First-principles data

Si-N cleavage reaction in silicon nitride wet etching by aqueous H₂PO₄⁻ (model cluster Si(NH₂)(OH)₂-NHSiH₃), 3 additional explicit water molecules, 1 M etchant, associative mechanism by r²SCAN-D4/SMD//B3LYP-D4 (remark: this method missed its lab check) -> Gibbs energy of the reactant complex relative to the separated reactants (25 °C) -9.9 kJ/mol, Gibbs energy of the first transition state relative to the separated reactants (Si-O forms, 25 °C) 17.7 kJ/mol, Gibbs energy of the first intermediate relative to the separated reactants (adduct, 25 °C) -34.9 kJ/mol, Gibbs energy of the second transition state relative to the separated reactants (H transfer, 25 °C) -9.6 kJ/mol, Gibbs energy of the second intermediate relative to the separated reactants (adduct, 25 °C) -14.0 kJ/mol, Gibbs energy of the third transition state relative to the separated reactants (Si-N breaks, 25 °C) -2.2 kJ/mol
the aqueous oxidation of the Ge-Si bond of GeH2(OH)-SiH3 (a cluster model of SiGe) by H2O2 with F⁻, 3 further explicit waters, etchant at 1 mol/L, its parts already together, multistep oxidation by ωB97M-V/SMD//B3LYP-D4 (remark: this method missed its lab check) -> Gibbs energy of the reactant complex relative to the separated reactants (25 °C) 11.2 kJ/mol, Gibbs energy of the first transition state relative to the separated reactants (Si-O forms and 2 H transfers, 25 °C) 71.0 kJ/mol, Gibbs energy of the intermediate relative to the separated reactants (with the bond whole, 25 °C) 58.8 kJ/mol, Gibbs energy of the second transition state relative to the separated reactants (Ge-O forms, Ge-Si breaks and O-O breaks, 25 °C) 81.7 kJ/mol, Gibbs energy of the product complex relative to the separated reactants (25 °C) -431.6 kJ/mol
aqueous oxidation of the Si-Si bond of SiH(OH)-SiH2 in the ring SiH(OH)(SiH2)5 (a cluster model of amorphous silicon) by H2O2, stepwise oxidation mechanism, 3 additional explicit waters, etchant concentration 1 mol/L by r²SCAN-D4/SMD//B3LYP-D4 (remark: this method missed its lab check) -> Gibbs energy of the reactant complex relative to the separated reactants (25 °C) 13.7 kJ/mol, Gibbs energy of the first transition state relative to the separated reactants (Si-O forms and 3 H transfers, 25 °C) 69.8 kJ/mol, Gibbs energy of the intermediate relative to the separated reactants (adduct, 25 °C) 57.2 kJ/mol, Gibbs energy of the second transition state relative to the separated reactants (Si-O forms, Si-Si breaks, O-O breaks and 2 H transfers, 25 °C) 53.3 kJ/mol, Gibbs energy of the product complex relative to the separated reactants (25 °C) -492.5 kJ/mol
aqueous cleavage of the Sn-O bond of Sn(CH3)2(OH)-OSn(OH)2CH3 (a cluster model of a tin-oxo resist) by acid hydrolysis with H3O⁺, reactants plus 3 explicit H2O, etchant conc. 1 M, hydrolysis route by ωB97M-V/SMD//B3LYP-D4 (remark: this method missed its lab check; includes the metal's uptake of water; the metal may hold too few waters; forms with a further bridge, which can be much lower, were left out) -> Gibbs energy of the reactant complex relative to the separated reactants (25 °C) -31.2 kJ/mol, Gibbs energy of the product complex relative to the separated reactants (25 °C) -24.7 kJ/mol
the aqueous cleavage of the Si-C bond of Si(OSiH3)2(OH)-CH3 (a cluster model of a low-k organosilicate) by water (helped by ethylenediamine), 3 further explicit waters, etchant at 1 mol/L, associative path by ωB97M-V/C-PCM//B3LYP-D4 (remark: this method missed its lab check) -> Gibbs energy of the reactant complex relative to the separated reactants (25 °C) 12.7 kJ/mol, Gibbs energy of the first transition state relative to the separated reactants (Si-O forms and H transfer, 25 °C) 57.7 kJ/mol, Gibbs energy of the intermediate relative to the separated reactants (adduct, 25 °C) 42.4 kJ/mol, Gibbs energy of the second transition state relative to the separated reactants (Si-C breaks and H transfer, 25 °C) 152.6 kJ/mol, Gibbs energy of the product complex relative to the separated reactants (25 °C) -84.5 kJ/mol
aqueous cleavage of the Si-Si bond of Si(OH)3-SiH2CH3 (a cluster model of carbon-doped silicon) by water, associative reaction in pure water with 3 more waters included explicitly by PBE0-D3(BJ)/SMD//B3LYP-D4 (remark: this method missed its lab check) -> Gibbs energy of the reactant complex relative to the separated reactants (25 °C) 9.0 kJ/mol, Gibbs energy of the first transition state relative to the separated reactants (Si-O forms and 3 H transfers, 25 °C) 102.1 kJ/mol, Gibbs energy of the intermediate relative to the separated reactants (adduct, 25 °C) 55.7 kJ/mol, Gibbs energy of the second transition state relative to the separated reactants (Si-Si breaks and 4 H transfers, 25 °C) 120.2 kJ/mol, Gibbs energy of the product complex relative to the separated reactants (25 °C) -88.7 kJ/mol
the aqueous cleavage of the Ge-H bond of GeH2(GeH3)-H (a cluster model of germanium) by HF2⁻ with NH4⁺, 3 further explicit waters, etchant at 1 mol/L, its parts already together, direct path with no adduct by ωB97M-V/SMD//B3LYP-D4 (remark: this method missed its lab check) -> Gibbs energy of the reactant complex relative to the separated reactants (25 °C) 22.4 kJ/mol, Gibbs energy of the transition state relative to the separated reactants (Ge-F forms, Ge-H breaks and H transfer, 25 °C) 127.0 kJ/mol, Gibbs energy of the product complex relative to the separated reactants (25 °C) 15.3 kJ/mol
Ge–O scission in SiGe oxide by F⁻(aq) (cluster model: Ge(OH)₃-OSiH₃), 1 extra explicit H2O, 1 M etchant, associative mechanism by ωB97M-V/C-PCM//B3LYP-D4 (remark: this method missed its lab check; with so few waters the separated reactants lie too high, so the etchant seems too reactive) -> Gibbs energy of the reactant complex relative to the separated reactants (25 °C) -16.6 kJ/mol, Gibbs energy of the first transition state relative to the separated reactants (Ge-F forms, 25 °C) -15.5 kJ/mol, Gibbs energy of the intermediate relative to the separated reactants (adduct, 25 °C) -42.9 kJ/mol, Gibbs energy of the second transition state relative to the separated reactants (Ge-O breaks, 25 °C) 11.1 kJ/mol, Gibbs energy of the product complex relative to the separated reactants (25 °C) -29.6 kJ/mol
NH₃-assisted hydrolysis of the Si-H bond in SiH₂(GeH₃)-H, a SiGe cluster model, in water, 3 additional explicit water molecules, 1 M etchant, associative mechanism by LC-ωPBE-D3(BJ)/SMD//B3LYP-D4 (remark: this method missed its lab check) -> Gibbs energy of the reactant complex relative to the separated reactants (25 °C) 28.9 kJ/mol, Gibbs energy of the first transition state relative to the separated reactants (Si-O forms and H transfer, 25 °C) 75.5 kJ/mol, Gibbs energy of the intermediate relative to the separated reactants (adduct, 25 °C) 67.2 kJ/mol, Gibbs energy of the second transition state relative to the separated reactants (Si-H breaks and H transfer, 25 °C) 94.8 kJ/mol, Gibbs energy of the product complex relative to the separated reactants (25 °C) -31.4 kJ/mol
aqueous Si-O scission with the H₃PO₄/H₃O⁺ pair as the etchant (Si(OH)₃-OSi(OH)₃ cluster for SiO₂), with 3 extra water molecules treated explicitly, 1 mol L⁻¹ preassembled etchant, via an associative pathway by r²SCAN-D4/SMD//B3LYP-D4 (remark: this method missed its lab check) -> Gibbs energy of the reactant complex relative to the separated reactants (25 °C) 8.2 kJ/mol, Gibbs energy of the first transition state relative to the separated reactants (Si-O forms and H transfer, 25 °C) 59.0 kJ/mol, Gibbs energy of the intermediate relative to the separated reactants (adduct, 25 °C) 35.2 kJ/mol, Gibbs energy of the second transition state relative to the separated reactants (Si-O breaks and 2 H transfers, 25 °C) 60.7 kJ/mol, Gibbs energy of the product complex relative to the separated reactants (25 °C) 27.7 kJ/mol
aqueous cleavage of the Ge-Ge bond of GeH3-GeH3 (a cluster model of germanium) by water (helped by NH3), 3 more waters included explicitly, 1 mol dm⁻³ etchant, proceeds directly with no adduct by ωB97M-V/SMD//B3LYP-D4 (remark: this method missed its lab check) -> Gibbs energy of the reactant complex relative to the separated reactants (25 °C) 25.7 kJ/mol, Gibbs energy of the first transition state relative to the separated reactants (Ge-O forms, Ge-Ge breaks and H transfer, 25 °C) 122.3 kJ/mol, Gibbs energy of the intermediate relative to the separated reactants (with the bond broken and a new group on the center, 25 °C) 111.4 kJ/mol, Gibbs energy of the second transition state relative to the separated reactants (H transfer, 25 °C) 139.0 kJ/mol, Gibbs energy of the product complex relative to the separated reactants (25 °C) 40.5 kJ/mol
aqueous Si(SiH₃)₃–F + H2O reaction (Si–F cleavage, cluster model of Si following a halogen etch), in water alone, 1 additional explicit solvent water, direct route with no adduct by ωB97M-V/SMD//B3LYP-D4 (remark: this method missed its lab check) -> Gibbs energy of the reactant complex relative to the separated reactants (25 °C) 15.1 kJ/mol, Gibbs energy of the transition state relative to the separated reactants (Si-O forms, Si-F breaks and 2 H transfers, 25 °C) 98.9 kJ/mol, Gibbs energy of the product complex relative to the separated reactants (25 °C) 33.2 kJ/mol
HF-induced splitting of the Si–N bond in a water-solvated silicon nitride cluster (Si(NH₂)₃-NH₂), no further explicit waters, etchant at 1 mol/L, associative path by r²SCAN-D4/SMD//B3LYP-D4 (remark: this method missed its lab check) -> Gibbs energy of the reactant complex relative to the separated reactants (25 °C) -31.5 kJ/mol, Gibbs energy of the first transition state relative to the separated reactants (Si-F forms and H transfer, 25 °C) 8.0 kJ/mol, Gibbs energy of the intermediate relative to the separated reactants (adduct, 25 °C) -71.7 kJ/mol, Gibbs energy of the second transition state relative to the separated reactants (Si-N breaks, 25 °C) -58.2 kJ/mol, Gibbs energy of the product complex relative to the separated reactants (25 °C) -82.8 kJ/mol
Si–O bond cleavage in the low-k organosilicate cluster model Si(CH₃)₂(OH)–OSiH₃ by HF₂⁻ with NH₄⁺ in aqueous solution, with 3 extra water molecules treated explicitly, 1 mol L⁻¹ preassembled etchant, via an associative pathway by r²SCAN-D4/SMD//B3LYP-D4 (remark: this method missed its lab check) -> Gibbs energy of the reactant complex relative to the separated reactants (25 °C) 19.0 kJ/mol, Gibbs energy of the first transition state relative to the separated reactants (Si-F forms, 25 °C) 69.8 kJ/mol, Gibbs energy of the intermediate relative to the separated reactants (adduct, 25 °C) 59.6 kJ/mol, Gibbs energy of the product complex relative to the separated reactants (25 °C) 16.3 kJ/mol
oxidation of the SiGe model compound SiH(GeH₃)₂–H at the Si–H bond with ClO⁻ in aqueous solution, stepwise oxidation mechanism, 3 additional explicit waters, etchant concentration 1 mol/L by ωB97M-V/C-PCM//B3LYP-D4 (remark: this method missed its lab check) -> Gibbs energy of the reactant complex relative to the separated reactants (25 °C) 44.1 kJ/mol, Gibbs energy of the first transition state relative to the separated reactants (Si-O forms, 25 °C) 42.7 kJ/mol, Gibbs energy of the intermediate relative to the separated reactants (adduct, 25 °C) 35.9 kJ/mol, Gibbs energy of the second transition state relative to the separated reactants (H-O forms, Si-H breaks and O-Cl breaks, 25 °C) 90.4 kJ/mol, Gibbs energy of the product complex relative to the separated reactants (25 °C) -370.5 kJ/mol
the aqueous cleavage of the Si-N bond of Si(NH2)3-NH2 (a cluster model of silicon nitride) by OH⁻, 6 further explicit waters, etchant at 1 mol/L, associative path by r²SCAN-D4/SMD//B3LYP-D4 (remark: this method missed its lab check) -> Gibbs energy of the reactant complex relative to the separated reactants (25 °C) 11.1 kJ/mol, Gibbs energy of the first transition state relative to the separated reactants (Si-O forms, 25 °C) 49.8 kJ/mol, Gibbs energy of the first intermediate relative to the separated reactants (adduct, 25 °C) 21.2 kJ/mol, Gibbs energy of the second intermediate relative to the separated reactants (adduct, 25 °C) -6.1 kJ/mol, Gibbs energy of the third intermediate relative to the separated reactants (adduct, 25 °C) 0.5 kJ/mol, Gibbs energy of the product complex relative to the separated reactants (25 °C) -55.7 kJ/mol